{"compound": "WMo2S5Te", "space_group": "Cm, #8", "system": "isolated sheet, 1 monolayer", "method": "r2SCAN+D3(BJ)", "remark": "doubtful", "directionally averaged hole effective mass (harmonic mean) [mₑ]": 3.148}
{"compound": "SrCaGeS4", "space_group": "Fdd2, #43", "method": "LMBJ", "directionally averaged hole effective mass (harmonic mean) [mₑ]": 1.116}
{"compound": "GeGaSbSe", "space_group": "P3m1, #156", "system": "isolated sheet, 2-layer", "method": "r2SCAN+D3(BJ)", "directionally averaged hole effective mass (harmonic mean) [mₑ]": 0.153}
{"compound": "Rb2LiRhBr6", "space_group": "P-3m1, #164", "method": "MS1", "remark": "doubtful", "directionally averaged hole effective mass (harmonic mean) [mₑ]": 2.853}
{"compound": "FrAgSnCl2F4", "space_group": "C2, #5", "method": "r2SCAN+SOC", "remark": "doubtful", "directionally averaged hole effective mass (harmonic mean) [mₑ]": 6.741}
{"compound": "Al3B5N5P3", "space_group": "Cm, #8", "system": "isolated sheet, 2-layer", "method": "mTASK", "directionally averaged hole effective mass (harmonic mean) [mₑ]": 0.280}
{"compound": "CaSiN2", "space_group": "I-42d, #122", "method": "DFT (r2SCAN)", "directionally averaged hole effective mass (harmonic mean) [mₑ]": 1.318}
{"compound": "Ca4PbTe5", "space_group": "I4/mmm", "method": "DFT (r2SCAN)", "directionally averaged hole effective mass (harmonic mean) [mₑ]": 0.184}
{"compound": "W2VReS8", "space_group": "Imm2, #44", "method": "r2SCAN+D3(BJ)", "directionally averaged hole effective mass (harmonic mean) [mₑ]": 0.769}
{"compound": "Rb2CuAuCl2Br4", "space_group": "I4/mmm, #139", "method": "DFT (r2SCAN)", "directionally averaged hole effective mass (harmonic mean) [mₑ]": 0.260}
{"compound": "ordered Si0.25Ge0.75C", "space_group": "Cm, #8", "method": "DFT-PBEsol", "directionally averaged hole effective mass (harmonic mean) [mₑ]": 0.513, "enthalpy of mixing ΔH_mix from the P63mc end members SiC and GeC [meV atom⁻¹]": 8.455}
{"compound": "ZnCd3Ta2N6", "space_group": "C2/m", "method": "DFT-PBEsol", "directionally averaged hole effective mass (harmonic mean) [mₑ]": 0.537, "frequency of the highest optical mode at Γ in the computed cell [cm-1]": 674.7}
{"compound": "ZrOTe", "space_group": "P4/nmm, #129", "system": "isolated sheet, 2-layer", "method": "r2SCAN+D3(BJ)", "directionally averaged hole effective mass (harmonic mean) [mₑ]": 0.328}
{"compound": "NaLi2Lu3Rh3Sb3", "space_group": "Imm2, #44", "method": "TASK", "directionally averaged hole effective mass (harmonic mean) [mₑ]": 0.172}
{"compound": "GaBAl3N5", "space_group": "Cm", "method": "WC", "remark": "doubtful", "directionally averaged hole effective mass (harmonic mean) [mₑ]": 0.819}
{"compound": "ordered ZnGe0.5Si0.5As2", "space_group": "I-4, #82", "method": "MS1", "directionally averaged hole effective mass (harmonic mean) [mₑ]": 0.156}